Crystal, Theory, Si-C distance in the transition state (breaking bond) [Å], Magnitude of the transition state's imaginary frequency (rigid slab) [cm-1], Net Bader charge on the adsorbate in the transition state [e], Zero-point correction to the forward barrier [eV]
cyclo[CH(SiCl3)CHCHCHCH]* → Cp(ads) + SiCl3* on the Co/Si-terminated (110) surface of CoSi2, rev-vdW-DF2, 2.50, 191, -0.93, -0.08
reaction cyclo[CH(SiH)CHCHCHCH]* → (Cp)* + SiH* on Ni/Si-terminated NiSi(010) (axes b < a < c), rev-vdW-DF2, 2.58, 289, -1.01, -0.06
"cyclo[CH(SiH3)CHCHCHCH]_ads → Cp_ads + SiH3_ads on PtSi(011) (Si termination, b < a < c)", rev-vdW-DF2, 2.08, 122, -0.10, -0.07
fragmentation of the cyclic adsorbate CH(SiI2)CHCHCHCH into Cp and SiI2 adspecies on the silicon-terminated (112) facet of tetragonal MoSi2, rev-vdW-DF2, 2.46, 189, -1.67, -0.06
cyclo[CH(SiH)CHCHCHCH](ad) → C5H5(ad) + SiH(ad) reaction on the Si termination of TiSi(210) (unit cell with b < c < a), rev-vdW-DF2, 3.04, 26, -0.71, -0.05
splitting of cyclo[CH(SiH2)CHCHCHCH]* into cyclopentadienyl* and SiH2* on C54-type TiSi2(111) with Si termination, rev-vdW-DF2, 2.12, 61, -0.35, -0.04